Simulation summary

With DD-PBE0, we obtain for F on O's site in amorphous In-Ga-Zn oxide (In:Ga:Zn = 5:1:6) (at an O site originally bonded to Ga at 1.84 Å, In at 2.06 Å, In at 2.16 Å, Fermi level at the conduction band minimum, against ½F2 and ½O2) (remark: a learned potential made the glass; not checked against measurements; one site in one model; includes a lasting rearrangement of the glass) a formation energy (charge +1) of -0.59 eV and a formation energy (charge -1) of 0.43 eV.
Calculations on a C atom (bonded to H and 2 C, and to Si of the surface; one of 2 alike) of intact adsorbed aniline on bare Si(100), with buckled dimers (p(2×2)) (coverage 0.85 per nm²) with r2SCAN on r2SCAN+rVV10 geometries yield a Bader charge of C (ground state) of -0.52 e, a Bader charge of C (with the core hole, counting its charge) of -1.32 e, an adsorbate's gain of Bader electrons with the core hole (which overstates the charge transfer) of 0.38 and a range of the initial-state C 1s shifts over the like atoms (highest less lowest) of 0.19 eV.